Formula & Space group & Theory & ΔE$_{mix}$ vs. P$\bar{4}$m2 V$_5$MnSi$_2$ and P$\bar{4}$m2 V$_5$CuSi$_2$ [meV per atom] \\
\hline
tetragonal CuMnSi$_4$V$_{10}$ & I$\bar{4}$2m, #121 & GGA-PBEsol & -10.60 \\